Simulation summary

Cr2O4V (#227)
functional: DFT-PBEsol
mean density of states in a window of roughly ±0.4 eV centred on EF: 0.523 states/eV per atom
spin polarization around the Fermi energy: 48.15 %
highest spin magnetic moment among all atomic sites: 3.009 μ_B

titanium diselenide, Sc_Ti defect in a sheet, 8.33% Sc
functional: DFT-r2SCAN
mean density of states in a window of roughly ±0.4 eV centred on EF: 0.143 states/eV per atom